{"formula": "CaSb2Te4", "sg": "R-3m, rhombohedral", "xc": "HSE06", "calculated E_g (direct) [eV]": 0.88}
{"formula": "HfSiTe", "sg": "P4/nmm", "xc": "r²SCAN", "magnetic moment [Bohr magnetons per atom]": 0.00}